DFT results

* MnP-type nickel monosilicide [Pnma], neutral silicon antisite on the nickel site, 32-atom host supercell: PBE mean radial displacement of the defect's first coordination shell (positive outward) 0.046 Å, largest atomic shift in the host crystal 0.151 Å